Computed values

At the PBE0-D3(BJ)//ωB97X-D3(BJ) level, the gas-phase dissociative ionization e⁻ + SnH3(OMe) → SnH3 + OCH3⁺ (rearranged) + 2 e⁻ (remark: not checked against measurements) shows a 0 K thermochemical limit for the reaction of 10.43 eV.
According to B2GP-PLYP-D3(BJ)//ωB97X-D3(BJ), the fragmentation of an isolated Ti(NCO)4 molecule into Ti(NCO)3⁻ and NCO upon electron attachment (remark: not checked against measurements) has a 0 K thermochemical limit for the reaction of 2.29 eV.
At the ωB97M-V//ωB97X-D3(BJ) level, the gas-phase dissociative electron attachment e⁻ + SiCl2(SMe2) → SiCl(SMe2)⁻ + Cl (remark: not checked against measurements; a ground state's spin is unsure) shows a 0 K thermochemical limit for the reaction of 3.74 eV.
At the CCSD(T)//ωB97X-D3(BJ) level, AlH⁻ formation by dissociative electron capture in gaseous AlH(vinyl) with loss of a C2H3 radical (remark: not checked against measurements) shows a 0 K thermochemical limit for the reaction of 2.09 eV.
At the ωB97M-V//ωB97X-D3(BJ) level, the process NiHCl(g) + e⁻ → NiCl(g) + H⁺(g) + 2e⁻ (remark: not checked against measurements; an electronic state is unsure) shows a 0 K thermochemical limit for the reaction of 15.80 eV.
According to B2GP-PLYP-D3(BJ)//ωB97X-D3(BJ), the gas-phase dissociative ionization e⁻ + SnMe2(OH)2 → SnMe2(OH) + OH⁺ + 2 e⁻ (remark: not checked against measurements) has a 0 K thermochemical limit for the reaction of 16.96 eV.
According to PBE0-D3(BJ)//ωB97X-D3(BJ), the gas-phase dissociative electron attachment e⁻ + ZrCl2(NMe2) → ZrCl(NMe2) + Cl⁻ (remark: not checked against measurements; a ground state's spin is unsure) has a 0 K thermochemical limit for the reaction of 1.85 eV.
At the r2SCAN-D4//ωB97X-D3(BJ) level, the reaction ReO3(OH)(g) + e⁻ → ReO3⁺(g) + OH⁻(g) + e⁻ (remark: not checked against measurements) shows a 0 K thermochemical limit for the reaction of 13.57 eV.
According to ωB97M-V//ωB97X-D3(BJ), the gas-phase dissociative electron attachment e⁻ + AsH2(SiMe3) → AsH(SiMe3)⁻ + H (remark: not checked against measurements) has a 0 K thermochemical limit for the reaction of 1.55 eV.
According to ωB97M-V//ωB97X-D3(BJ), the process SiOI2(g) + e⁻ → SiOI(g) + I⁺(g) + 2e⁻ (remark: not checked against measurements) has a 0 K thermochemical limit for the reaction of 12.94 eV.
According to CCSD(T)//ωB97X-D3(BJ), the gas-phase ion-pair formation e⁻ + MoO2I → MoO2⁺ + I⁻ + e⁻ (remark: not checked against measurements; some of this molecule's thresholds have a large triples correction) has a 0 K thermochemical limit for the reaction of 8.77 eV.
At the CCSD(T)//ωB97X-D3(BJ) level, the gas-phase ion-pair formation e⁻ + GaMe2(OH2) → GaMe(OH2)⁺ + CH3⁻ + e⁻ (remark: not checked against measurements) shows a 0 K thermochemical limit for the reaction of 8.45 eV.